Calculated properties

crystal & symmetry & system & theory & remark & result \\
\hline
gas-phase ion-pair dissociation e⁻ + SiBr$_2$I → SiBrI⁺ + Br⁻ + e⁻ & - & - & PBE0-D3(BJ)//ωB97X-D3(BJ) & not checked against measurements & reaction threshold energy from thermochemistry at 0 K 7.97 eV \\
diamond-cubic Ge & Fd-3m & Ga on Ge's site, charge -1, no free-carrier scattering, 1e20 defects/cm³ & HSE06 (partly with r2SCAN force constants) + T-matrix and Boltzmann transport & the same calculation in r2SCAN missed its lab check on dopants that give free carriers & k$_L$ (T = 200 K) 95.2 W/m-K; k$_L$ (T = 400 K) 46.0 W/m-K; k$_L$ (T = 600 K) 29.8 W/m-K \\
Si & Fd-3m, No. 227 & V substituting for Si at the 90° Shockley partial, Burgers vector 1/6⟨112⟩, line along ⟨110⟩, glide plane (111), core structure: glide set, with the double-period reconstruction, one defect per 15.4 Å of line & r2SCAN & this method missed its lab check & defect–dislocation binding energy at E$_F$ = E$_V$ + 0.07 eV, positive for attraction 1.04 eV; defect–dislocation binding energy at E$_F$ = E$_V$ + 0.59 eV, positive for attraction 0.93 eV \\
hydrolysis of the Si–Br bond in SiH(SiH$_3$)$_2$–Br (a cluster model of halogen-etched silicon) in aqueous solution & - & associative mechanism, in pure water, 3 extra water molecules treated explicitly & ωB97M-V/SMD//B3LYP-D4 & this method missed its lab check; no saddle was found, so a constrained structure stands in for it & first transition-state free energy referenced to the reactants at infinite separation (silicon–oxygen bond formation, 25 °C) 22.8 kJ mol⁻¹ \\
wurtzite GaN & P63mc & interstitial Fe, charge +3, spin 5/2, about C3v symmetry, nucleus: Fe with 3 N at 1.94 Å and 6 Ga at 2.43 to 2.54 Å, part of the defect and with the most spin & r2SCAN on HSE06 geometries & - & atomic spin population (Voronoi partitioning) 3.664 electrons \\
5-layer stack of WS2 in AbA BcB CaC BcB CbC stacking & - & stacking listed bottom to top, anions in uppercase & HSE06 on r2SCAN+rVV10 geometries & not checked against measurements & theoretical band gap 1.66 eV \\
individual H$_2$ molecule on an unsupported, one-atom-thick h-BN membrane perforated by removing one six-atom ring, with each of the 6 rim atoms bonded to one hydrogen atom & - & at the penetration transition state & r2SCAN+rVV10 & - & frozen-sheet ν̃_harm of the highest guest mode 4472 cm-1; harmonic wavenumber ν̃ of the 2nd highest guest mode (rigid membrane) 644 cm-1; guest harmonic frequency ω (mode 3 in descending order, sheet held stationary) 586 cm-1; harmonic frequency of the guest's 4th highest mode (frozen sheet) 398 cm-1; harmonic frequency of the guest's 5th highest mode (frozen sheet) 210 cm-1; imaginary vibrational frequency along the pathway with the membrane atoms frozen 303 cm-1 \\
gaseous GeCl4(NMe3) & - & name: tetrachloro(trimethylamine)germanium & binary-encounter-Bethe (BEB) theory on Hartree-Fock orbitals with an ωB97M-V threshold & not checked against measurements & total electron-impact ionization cross section at 12 eV 0.456 Å²; total electron-impact ionization cross section at 15 eV 2.64 Å²; total electron-impact ionization cross section at 20 eV 8.31 Å²; total electron-impact ionization cross section at 30 eV 16.6 Å²; total electron-impact ionization cross section at 50 eV 23.6 Å²; total electron-impact ionization cross section at 70 eV 25.0 Å² \\